DFT (r2SCAN) gives Mo at the Σ11 (113)[1-10] symmetric tilt grain boundary in fcc Rh (substitutional solute on the Rh site, 8.35 atoms nm⁻²) (remark: the solute's site lies off the boundary plane) a shortest Mo-Rh distance of 2.49 Å, a shortest Mo-Mo distance of 2.69 Å, a Bader charge of the Mo solute of 0.86 e and an expansion normal to the boundary, relative to the clean one of 0.05 Å.